Computed values

| formula | symmetry | case | theory | remark | result | expt. |
|---|---|---|---|---|---|---|
| triclinic ordered KAlSe<sub>1.5</sub>S<sub>0.5</sub> | P1, no. 1 | - | WC | - | V/N 32.9 Å^3/atom | - |
| orthorhombic MnCoNi<sub>4</sub> | Pmm2, no. 25 | - | r2SCAN meta-GGA | - | lowest optical phonon frequency at Γ (imaginary shown as negative) 102.3 cm-1 | - |
| cubic PdZn<sub>3</sub>N | Pm-3m, no. 221 | on the lattice of PdCu3N | DFT (PBEsol) | - | DOS near E<sub>F</sub> (about ±0.2 eV) 0.334 states/eV per atom; directionally averaged bare plasma frequency 5.570 eV; direction-averaged resistivity scaling figure of merit (ρ<sub>0λ</sub>) 10.02 10⁻¹⁶ Ω m² | - |
| orthorhombic Mg<sub>3</sub>Y<sub>6</sub>AlIn<sub>2</sub> | Immm, no. 71 | - | DFT (PBEsol) | - | aggregate compressional wave velocity V<sub>P</sub> 4.626 km s⁻¹; shear sound speed (polycrystalline) 2.648 km s⁻¹; elastic Debye temperature θ<sub>D</sub> 299.1 K | - |
| ZrCuGe | P4/nmm | - | SevenNet-l3i5 (machine-learned potential) | - | incompressibility 139 GPa | - |
| orthorhombic Ti<sub>2</sub>N<sub>2</sub>O | Cmc2<sub>1</sub>, no. 36 | - | HSE06 hybrid DFT | - | V/N 16.2 Å^3/atom | - |
| triclinic ordered Ta<sub>0.5</sub>Nb<sub>0.5</sub>WMo<sub>4</sub> | P-1, no. 2 | +2.4% biaxial strain in the (100) plane | DFT (PBEsol) | - | V/N 16.1 Å^3/atom | - |
| Ni3Sn2Pb | R32 | - | r²SCAN+rVV10 | - | DOS near E<sub>F</sub> (about ±0.4 eV) 0.496 states/eV per atom | - |
| rhombohedral LaAlB<sub>2</sub>O<sub>6</sub> | R-3, no. 148 | - | AM05 | - | theoretical direct gap E<sub>g</sub>,dir 4.784 eV | - |
| cubic Sc<sub>2</sub>RhZn | Fm-3m, no. 225 | - | HSE06 hybrid DFT | - | V/N 17.6 Å^3/atom | - |
| tetragonal ZrCrAu<sub>8</sub> | P4/m, no. 83 | - | r²SCAN+rVV10 | - | total magnetic moment per atom 0.35 μ_B/atom | - |
| monoclinic Sn<sub>6</sub>Se<sub>2</sub>TeS<sub>3</sub> | C2, no. 5 | - | DFT (PBEsol) | - | V/N 25.7 Å^3/atom | - |
| Sr2BeN2 | I4/mmm | - | r2SCAN meta-GGA | - | static k value 15.8 | - |
| La2NdYPd4 | Cm | - | PET-OMat-S (machine-learned potential) | - | V/N 24.7 Å^3/atom | - |
| orthorhombic Hf<sub>2</sub>MoSi<sub>6</sub> | C222, no. 21 | - | HISS | - | theoretical band-gap energy 0.00 eV | - |
| trigonal GaAl<sub>2</sub>P<sub>3</sub> | P3m1, no. 156 | at 2 GPa | HSE06 hybrid DFT | - | theoretical band-gap energy 2.22 eV | - |
| cubic TiCo<sub>2</sub>Ge | Fm-3m, no. 225 | - | PET-OMat-S (machine-learned potential) | - | V/N 12.4 Å^3/atom | - |
| Zr2NiGe | P21/m | - | r2SCAN meta-GGA | without LO-TO splitting | highest Γ-point phonon frequency 239 cm-1 | - |
| orthorhombic ordered Hg<sub>0.6</sub>Zn<sub>0.4</sub>S | Imm2, no. 44 | - | r2SCAN meta-GGA | - | V/N 23.2 Å^3/atom | - |
| rhombohedral Ta<sub>4</sub>W | R-3m, no. 166 | - | HSE03 | - | DOS near E<sub>F</sub> (about ±0.2 eV) 0.910 states/eV per atom | - |
| LaAlO3 | P21/m | - | HSE06+BSE | - | BSE refractive index at 589 nm 1.933 | LaAlO3 (R-3c): refractive index 2 (single crystal, at 611 nm) |
| orthorhombic CsAgCdSe<sub>2</sub> | Cmme, no. 67 | - | DFT (PBEsol) | - | incompressibility 19 GPa | - |
| monoclinic ordered GeS<sub>0.5</sub>Te<sub>0.5</sub> | Cm, no. 8 | +0.5% biaxial strain in the (100) plane | DFT (PBEsol) | - | a 7.111 Å; b 4.000 Å; unit cell dimension c 6.833 Å; volumetric mass density 5.528 g/cm3; mean nearest-neighbor separation 2.592 Å; shortest center-to-vertex distance in the Ge coordination polyhedron 2.492 Å | - |
| rhombohedral ordered In<sub>0.25</sub>Ga<sub>0.25</sub>Al<sub>0.5</sub>N | R-3m, no. 166 | +2% biaxial strain in the (0001) plane | vdW-DF3-opt1 | - | theoretical direct gap E<sub>g</sub>,dir 2.059 eV | - |
| trigonal CSi<sub>3</sub> | P-3m1, no. 164 | - | r2SCAN meta-GGA | - | lowest optical phonon frequency at Γ (imaginary shown as negative) 100.9 cm-1 | - |
| orthorhombic Cu<sub>6</sub>SnWSe<sub>4</sub>S<sub>4</sub> | Imm2, no. 44 | - | DFT-LDA | - | formation enthalpy -0.39 eV per atom | - |
| monoclinic ordered In<sub>0.5</sub>Al<sub>0.25</sub>Ga<sub>0.25</sub>P<sub>0.5</sub>Sb<sub>0.5</sub> | Pm, no. 6 | - | DFT-LDA | - | V/N 26.2 Å^3/atom | - |
| Na2CdSiSe2Te2 | C2 | - | r2SCAN meta-GGA | - | m<sub>e</sub>* 0.19 m0 | - |
| trigonal cadmium oxide | P3<sub>2</sub>21, no. 154 | on the lattice of HgO | r²SCAN+D3(BJ) | - | theoretical band-gap energy 0.00 eV | unstrained CdO (Fm-3m): optical gap 2.5 eV (direct) |
| tetragonal Sc<sub>2</sub>Te | I4/mmm, no. 139 | +3% biaxial strain in the (001) plane | DFT-LDA | - | V/N 22.0 Å^3/atom | - |
| Sr2ScO3Cl | P4/nmm | - | DFT (PBEsol) | - | formation enthalpy -3.12 eV per atom | - |
| monoclinic K<sub>2</sub>NiF<sub>2</sub>Br<sub>2</sub> | C2/m, no. 12 | - | MACE-MPA-0 (machine-learned potential) | without LO-TO splitting | highest Γ-point phonon frequency 400 cm-1 | - |